A (001)-oriented surface of tetragonal zinc selenide (ZnSe) in P4₂/mnm, no. 136 (12.0 Å slab) was studied in DFT (PBEsol), where its calculated bandgap energy equals 1.84 eV. Experiment gives ZnSe (F-43m) a band gap of 2.7 eV (p-type).
Within HSE06 hybrid DFT, Sn at the In position (next to 4 P) in monoclinic Al₅In₂P₄Sb₃ in Cm, no. 8 (x_Sn = 16.7%) is found to have a calculated largest spacing between adjacent energy levels near the Fermi level of 0.613 eV and a calculated electronic gap between occupied and empty levels of 0.000 eV.
Within HSE06 hybrid DFT, a neutral Zn monovacancy (next to 6 Sc, 3 Zn and 2 Zr) in rhombohedral Sc₂Zn₂Zr₃ in R3m, no. 160 (28 atoms per supercell) is found to have an electronic DOS in a window of about ±0.4 eV centered on the Fermi energy of 0.583 states/eV per atom.
Within MS-B86bl, a neutral Rh monovacancy in cubic Al₂CoRh in Fm3̄m, no. 225 (32 atoms per supercell) is found to have an electronic DOS in a window of about ±0.4 eV centered on the Fermi energy of 0.305 states/eV per atom.
The (110) surface of MoRh3Zn2 in P4/mmm (8.0 Å film) was studied in r2SCAN+rVV10, where its workfunction equals 4.85 eV.
Within DFT (PBEsol), Pt at the Au position (next to 9 Au and 3 Zn) in rhombohedral Au₃Zn in R3̄m, no. 166 (x_Pt = 3.7%) is found to have an electronic DOS in a window of about ±0.4 eV centered on the Fermi energy of 0.292 states/eV per atom.
A (001)-oriented surface of monoclinic BiGdO₄ in P2₁/c, no. 14 (11.6 Å slab) was studied in DFT (PBEsol), where its conduction band minimum below the vacuum level equals 5.41 eV.
Within r2SCAN meta-GGA, a neutral H interstitial in Hf2Rh6C in Fm-3m (36-atom cell, from the pure elements) is found to have an energy of formation of 0.35 eV.
La at the Ba position in cubic Ba₂O₆RuSc in Fm3̄m, no. 225 (on 1 of 6 sublattice sites) was studied in HSE06 hybrid DFT (remark: not the ground state), where its electronic DOS in a window of about ±0.4 eV centered on the Fermi energy equals 0.088 states/eV per atom, its spin polarization near EF equals -100 %, its total magnetization of the cell equals 8 μ_B and its largest atomic spin magnetic moment equals 1.793 μ_B.
Within rMS-RPBEl, the (010) surface of Ag2SnSSe2 in Cmc21 (7.2 Å film) is found to have an ionization potential of 5.31 eV.
Mg at the Ti position in cubic TiV₃ in Fm3̄m, no. 225 (on 1 of 8 sublattice sites) was studied in AM05 (remark: doubtful: it includes the strain energy of another functional's geometry), where its ΔE_sub equals 1.24 eV.
Within HISS, a (112̄0)-oriented surface of rhombohedral AgCl₃Mg in R3̄, no. 148 (6.5 Å slab) (remark: doubtful: it includes the strain energy of another functional's geometry) is found to have a surface energy of 0.21 J/m^2.
orthorhombic Fe₄H₄TiZr₃ in Fmm2, no. 42 was studied in r2SCAN meta-GGA (remark: doubtful: the cells may be in different spin or electronic states, so their differences needn't come from the stated change), where its electronic DOS in a window of about ±0.4 eV centered on the Fermi energy equals 0.442 states/eV per atom, its isotropic shear modulus μ (Hill approximation) equals 69.53 GPa, its E_Hill equals 175.3 GPa and its ΔH_mix relative to TiFeH (Pmma) and ZrFeH (Pmma) equals -1.789 meV/atom.
Within BEEF-vdW, trigonal F₆GaNiTl in P312, no. 149 is found to have a largest atomic spin magnetic moment of 1.695 μ_B.
Within PET-OMAD-S (machine-learned potential), trigonal Cd₂SSe in P3m1, no. 156 is found to have a mean atomic volume of 26.4 Å^3/atom.
Within DFT (PBEsol), the (110) surface of Hf5CN4 in C2/m (6.0 Å film) is found to have a surface energy of 3.04 J/m^2.
monoclinic P₂Pt₅ in C2/c, no. 15 was studied in PET-OMAD-S (machine-learned potential), where its ΔEf equals -0.42 eV atom⁻¹.
Within HSE06 hybrid DFT, a (101̄0)-oriented surface of trigonal sodium bismuthide (Na₃Bi) in P3̄c1, no. 165 (13.5 Å slab) is found to have an ionization potential of 3.72 eV.
Within r2SCAN meta-GGA, orthorhombic FeNi₄Pt₃ in Immm, no. 71 is found to have a magnetization M of 0.96 Bohr magnetons per atom.
Within HSE06 hybrid DFT, the (10-10) surface of Zn2Al7 in P-31m (12.7 Å film) is found to have a workfunction of 4.13 eV.
Within DFT (PBEsol), monoclinic Ga₂Sr₂Zn in C2/m, no. 12 is found to have a lowest optical-branch frequency at the BZ center (negative for an imaginary mode) of 57.58 cm⁻¹.
Ag at the Sn position in rhombohedral calcium stannate (CaSnO₃) in R3̄, no. 148 (on 1 of 6 sublattice sites) was studied in DFT (PBEsol), where its total magnetization of the cell equals 1 μ_B and its largest atomic spin magnetic moment equals 0.283 μ_B.
The (11-20) surface of Cd5S3Te2 in R3m (6.4 Å film) was studied in HSE06 hybrid DFT, where its nearest-neighbor distance averaged over all atoms equals 2.581 angstrom, its distance between the top and bottom atomic planes of the slab equals 5.163 angstrom and its separation of the closest pair of atoms equals 2.465 angstrom.
Within MGGAC, orthorhombic B₂CRh₂U in Fmmm, no. 69 is found to have an electronic DOS in a window of about ±0.4 eV centered on the Fermi energy of 0.392 states/eV per atom, a spin polarization near EF of 43.44 % and a largest atomic spin magnetic moment of 2.376 μ_B.
Within vdW-DF3-opt2, a (101)-oriented surface of tetragonal Al₃Nb₅ in I4/mcm, no. 140 (9.1 Å slab) is found to have a workfunction of 4.33 eV.
As at the C position in rhombohedral magnesium cyanamide (MgCN₂) in R3̄m, no. 166 (on 1 of 8 sublattice sites) was studied in r2SCAN meta-GGA, where its total magnetization of the cell equals 1 μ_B and its largest atomic spin magnetic moment equals 0.241 μ_B.
A (110)-oriented surface of tetragonal Mo₄Ta₅W in P4/mmm, no. 123 (6.8 Å slab) was studied in HISS (remark: doubtful), where its electronic DOS in a window of about ±0.2 eV centered on the Fermi energy equals 0.698 states/eV per atom.
A (112̄0)-oriented surface of hexagonal AlN₂RuTi₄ in P6̄m2, no. 187 (4.4 Å slab) was studied in HSE06 hybrid DFT, where its workfunction equals 3.64 eV.
A sheet of W3Mo2S7Se3 in Cm (1 layer) was studied in HISS+SOC, where its calculated direct gap Eg,dir equals 1.941 eV and its hole conductivity effective mass (directional harmonic mean) equals 0.343 m_0.
Within PBEsol+SOC, the (11-20) surface of Ta2VO6 in P-31m (7.7 Å film) (remark: doubtful: it includes the strain energy of another functional's geometry) is found to have a surface energy of 1.25 J/m^2.
A (100)-oriented surface of tetragonal As₄BeMgSn₂ in I4̄, no. 82 (14.4 Å slab) was studied in HSE06 hybrid DFT, where its conduction band minimum below the vacuum level equals 3.54 eV.
Within HSE12, a neutral Cu interstitial in KNaTiF6 in P312 (27-atom cell) is found to have a calculated largest spacing between adjacent energy levels near the Fermi level of 2.503 eV, a calculated electronic gap between occupied and empty levels of 0.119 eV, a total magnetization of the cell of 1 μ_B and a largest atomic spin magnetic moment of 0.468 μ_B.